Simulation summary

## CsLiS (space group R-3m)
DFT-PBEsol results
bulk modulus K: 6 GPa

## rhombohedral cesium hexafluoroiodate(V) (space group R-3)
DFT-PBEsol results
bulk modulus K: 9 GPa

## WNbSi (space group Pmmn)
PET-MAD-S 1.6 (machine-learned potential) results
remark: doubtful: it relaxed to a cell whose proportions differ from the given one's by over 8%
bulk modulus K: 219 GPa

## trigonal HfSnSe<sub>2</sub>Te<sub>2</sub> (space group P-3m1)
rVV10 results
bulk modulus K: 32 GPa

## tetragonal Ru<sub>5</sub>PdSi<sub>4</sub> (space group P4/mmm)
SevenNet-l3i5 (machine-learned potential) results
bulk modulus K: 251 GPa

## tetragonal YNi<sub>2</sub>Zn<sub>4</sub> (space group I4/mmm)
DFT-PBEsol results
bulk modulus K: 122 GPa

## rhombohedral Rb<sub>3</sub>SbTe<sub>3</sub> (space group R3m)
MACE-MPA-0 (machine-learned potential) results
bulk modulus K: 10 GPa

## PtBiS (space group P213)
PET-OMAD-S (machine-learned potential) results
bulk modulus K: 110 GPa